DFT results

We ran HSE06 + spin-orbit coupling on a GaAs/Al0.875Ga0.125P0.75Sb0.25 heterostructure, coherently strained to (001)-oriented GaAs (remark: the electron barrier from the first layer into the second and hole barrier from the first layer into the second missed their lab checks) and found that its Ec(Al0.875Ga0.125P0.75Sb0.25) - Ec(GaAs) is -0.041 eV.
We ran r2SCAN on tetragonal MgCrIr4Ga2 (No. 123) and found that its main component Vzz of the EFG tensor at Ir is 2.73 ×10²¹ V/m², its electric field gradient asymmetry η at the iridium nucleus is 0.42, its Ir NQCC (absolute value) is 53.8 MHz and its highest Ir NQR frequency is 27.7 MHz.
We ran r2SCAN on monoclinic SrVHTeO6 (No. 14) (at 300 K) and found that its mode-heat-capacity-weighted average anharmonic linewidth as a percentage of frequency is 3.5.
We ran r²SCAN+rVV10 on monoclinic La6IrTe5 (No. 12) and found that its elastic anisotropy (universal index) is 0.94.
When orthorhombic La2PdPt2 (No. 71) is calculated with r2SCAN, the main component Vzz of the EFG tensor at Pt is 38.2 ×10²¹ V/m² and the electric field gradient asymmetry η at the platinum nucleus is 0.39.
When AuGa2 on β-Ga2O3(001) is calculated with r²SCAN with HSE06 band edges (remark: this method failed its lab check), the φBn is 1.00 eV.
We ran r²SCAN shifted to the HSE06 gap on hexagonal K2RhO3 (No. 193) and found that its refractive index extrapolated to infinite wavelength is 2.71, its electronic part of the relative permittivity (εel) is 8.13, its index of refraction n for 589 nm light is 1.59, its zero-frequency electronic birefringence Δn(0) is 1.906, its Δn at 589 nm is 1.496 and its direct-transition absorption onset at α = 1 × 10⁴ cm⁻¹ is 1.66 eV.
When cubic FeRh2Cu (No. 225) is calculated with r²SCAN + spin-orbit coupling, the MAE density is 0.50 MJ/m³ and the E_MCA is 0.16 meV per magnetic atom.